Relaxed structures from a DFT study of the aqueous cleavage of the Si-O bond of Si(OH)3-OSi(OSiH3)3 (a cluster model of SiO2) by HF with H3O⁺; 3 further explicit waters, its parts already together

They can include metastable forms and fragments. Learned potentials proposed many of the starting structures.

The reactants' complex (1 F, 22 H, 11 O and 5 Si atoms, charge +1, singlet), relaxed in B3LYP-D4 in a continuum of water:
39
pbc="F F F"
O -1.837 -2.365 0.945
Si -0.347 -1.877 1.322
O -0.455 -0.737 2.511
O 0.539 -3.089 1.949
O 0.376 -1.242 0.01
Si 1.314 -0.162 -0.731
O 0.638 0.17 -2.177
Si 1.193 0.386 -3.74
O 1.37 1.217 0.139
Si 2.405 1.898 1.26
O 2.809 -0.724 -0.934
Si 3.866 -1.994 -0.835
F -3.318 -0.927 -0.646
O -2.095 0.759 -1.751
O -2.109 1.308 2.262
O -4.292 0.33 1.482
O -1.197 2.443 0.1
H -2.395 -1.838 0.313
H 0.338 -0.496 3.016
H 0.847 -3.81 1.379
H 1.783 -0.882 -4.224
H 2.209 1.462 -3.749
H 0.016 0.763 -4.548
H 1.713 3.087 1.797
H 2.667 0.911 2.333
H 3.669 2.278 0.592
H 5.018 -1.571 -0.008
H 4.315 -2.336 -2.203
H 3.182 -3.151 -0.213
H -2.673 -0.064 -1.225
H -1.875 1.473 -1.083
H -3.032 0.893 1.98
H -4.033 -0.188 0.679
H -1.761 1.817 1.457
H -1.472 0.545 2.412
H -1.219 0.412 -2.036
H -4.663 -0.314 2.105
H -0.245 2.208 0.064
H -1.25 3.406 -0.006

The products' complex (1 F, 22 H, 11 O and 5 Si atoms, charge +1, singlet), relaxed in B3LYP-D4 in a continuum of water:
39
pbc="F F F"
O -2.07 1.915 0.703
Si -0.92 2.986 0.341
O -0.243 2.792 -1.148
O 0.287 2.979 1.41
O -1.112 -0.571 1.265
Si -0.863 -1.659 0.081
O -2.123 -2.658 -0.01
Si -3.476 -3.379 0.603
O 0.527 -2.43 0.336
Si 1.922 -3.119 -0.218
O -0.767 -0.887 -1.374
Si -1.836 -0.673 -2.649
F -1.68 4.399 0.328
O 2.814 0.589 0.46
O 2.776 3.38 0.749
O 0.98 0.505 2.45
O 1.366 0.754 -1.581
H -1.808 0.982 0.905
H -0.788 2.896 -1.946
H 1.227 3.222 1.129
H -3.127 -4.748 1.05
H -3.987 -2.587 1.746
H -4.489 -3.439 -0.473
H 2.266 -2.542 -1.538
H 2.994 -2.829 0.76
H 1.723 -4.581 -0.338
H -3.149 -0.25 -2.116
H -1.967 -1.944 -3.395
H -1.247 0.38 -3.501
H 0.845 1.606 -1.451
H 2.246 0.421 1.257
H 3.538 -0.056 0.474
H -0.325 -0.257 1.799
H 2.911 3.841 -0.094
H 3.008 2.443 0.573
H 0.722 1.446 2.317
H 1.169 0.399 3.396
H 0.669 0.041 -1.555
H 1.989 0.632 -0.744

An intermediate (1 F, 22 H, 11 O and 5 Si atoms, charge +1, singlet), relaxed in B3LYP-D4 in a continuum of water:
39
pbc="F F F"
O 1.235 1.631 0.964
Si 0.655 1.764 -0.607
O 1.458 2.666 -1.736
O 1.832 0.374 -1.089
O -0.561 0.731 -1.036
Si -1.93 0.122 -0.443
O -1.884 -1.494 -0.697
Si -2.959 -2.735 -0.968
O -3.221 0.73 -1.2
Si -3.805 2.001 -2.079
O -2.055 0.412 1.143
Si -1.574 0.047 2.677
F -0.399 3.022 -0.182
O 3.022 0.066 1.916
O 2.009 -2.244 1.857
O 4.428 0.333 -0.309
O 0.911 -2.075 -0.632
H 0.885 2.286 1.588
H 1.153 3.583 -1.798
H 1.518 -0.563 -0.918
H -2.179 -3.989 -0.916
H -4 -2.723 0.085
H -3.583 -2.566 -2.3
H -4.24 3.077 -1.158
H -4.958 1.509 -2.865
H -2.747 2.509 -2.982
H -0.602 -1.071 2.649
H -2.768 -0.344 3.461
H -0.95 1.247 3.278
H 4.965 -0.396 -0.66
H 2.283 0.694 1.591
H 2.613 -0.898 1.924
H 3.7 0.096 1.178
H 1.549 -2.272 0.981
H 1.306 -2.322 2.522
H 4.979 1.129 -0.388
H 2.8 0.424 -0.877
H 1.178 -2.743 -1.283
H -0.066 -2.017 -0.692

The reactants' complex (1 F, 22 H, 11 O and 5 Si atoms, charge +1, singlet), relaxed in B3LYP-D4 in a continuum of water:
39
pbc="F F F"
O -2.255 0.878 -1.409
Si -0.9 0.114 -1.924
O -1.169 -0.896 -3.168
O 0.179 1.245 -2.401
O -0.224 -0.643 -0.656
Si 1.139 -0.984 0.155
O 1.039 -2.484 0.733
Si 0.213 -3.914 0.723
O 1.283 0.057 1.409
Si 2.536 0.936 2.08
O 2.44 -0.822 -0.782
Si 3.222 -0.352 -2.157
F -4.044 -0.659 -0.268
O -2.987 -1.129 1.818
O 0.518 3.366 -0.569
O -1.68 2.643 0.495
O -1.226 0.878 2.321
H -2.993 0.328 -1.037
H -1.88 -1.555 -3.137
H 0.138 1.62 -3.293
H 0.951 -4.863 1.584
H 0.127 -4.433 -0.662
H -1.153 -3.695 1.259
H 2.906 2.033 1.155
H 2.026 1.483 3.355
H 3.695 0.046 2.308
H 3.405 1.117 -2.146
H 2.438 -0.764 -3.343
H 4.541 -1.024 -2.165
H -3.579 -0.88 0.647
H -2.484 -1.959 1.767
H -1.502 2.011 1.278
H -2.014 2.048 -0.245
H 1.32 3.304 -0.027
H 0.594 2.654 -1.241
H -2.325 -0.418 2.023
H -0.765 2.997 0.158
H -1.208 1.166 3.248
H -0.322 0.55 2.115

An intermediate (1 F, 22 H, 11 O and 5 Si atoms, charge +1, singlet), relaxed in B3LYP-D4 in a continuum of water:
39
pbc="F F F"
O -2.111 1.663 0.315
Si -0.547 2.113 0.696
O 0.039 2.143 2.3
O 0.542 2.568 -0.523
O -0.016 0.481 0.58
Si -0.608 -0.84 -0.087
O -1.889 -1.456 0.692
Si -3.081 -1.093 1.774
O 0.596 -1.955 -0.07
Si 0.817 -3.53 -0.55
O -1.003 -0.619 -1.664
Si -2.3 -0.062 -2.541
F -1.028 3.761 0.877
O 2.799 -0.487 0.88
O 1.567 -0.453 -2.954
O 1.941 0.728 3.001
O 2.526 1.15 -1.195
H -2.752 2.385 0.273
H -0.011 2.999 2.752
H 0.584 3.516 -0.72
H -3.499 -2.372 2.395
H -2.571 -0.181 2.823
H -4.24 -0.486 1.083
H 2.271 -3.794 -0.493
H 0.093 -4.436 0.371
H 0.309 -3.704 -1.93
H -2.128 1.379 -2.827
H -3.558 -0.299 -1.8
H -2.31 -0.819 -3.813
H 1.726 1.754 -0.924
H 2.111 -1.138 0.615
H 3.629 -0.982 0.979
H 1.639 0.065 3.648
H 1.517 -0.075 -3.846
H 0.638 -0.572 -2.667
H 2.296 0.226 2.184
H 1.1 1.329 2.709
H 2.183 0.527 -1.938
H 2.727 0.564 -0.404

An intermediate (1 F, 22 H, 11 O and 5 Si atoms, charge +1, singlet), relaxed in B3LYP-D4 in a continuum of water:
39
pbc="F F F"
O -0.859 2.262 2.169
Si -1.225 2.027 0.571
O -0.082 2.461 -0.584
O -2.504 1.075 0.108
O -0.284 0.399 0.714
Si -0.656 -1.067 0.02
O -1.864 -1.777 0.811
Si -3.247 -1.541 1.691
O 0.683 -1.947 0.11
Si 1.785 -2.945 0.821
O -0.999 -0.857 -1.552
Si -2.263 -0.436 -2.555
F -2.074 3.48 0.403
O 3.704 0.639 0.397
O 2.071 1.412 -1.502
O 1.695 0.372 2.21
O 1.472 -0.615 -2.934
H -1.163 3.108 2.528
H -0.197 3.346 -0.96
H -3.319 1.544 -0.12
H -3.531 -2.828 2.368
H -3.036 -0.484 2.705
H -4.374 -1.195 0.8
H 3.126 -2.336 0.676
H 1.454 -3.12 2.254
H 1.749 -4.254 0.129
H -2.051 -1.197 -3.807
H -2.212 1.012 -2.845
H -3.553 -0.817 -1.945
H 2.095 -1.351 -2.825
H 4.453 1.24 0.545
H 4.097 -0.233 0.222
H 0.564 0.419 1.359
H 1.209 1.788 -1.099
H 2.695 1.122 -0.762
H 2.497 0.522 1.651
H 1.662 1.108 2.842
H 1.848 0.586 -2.077
H 0.633 -0.922 -2.536
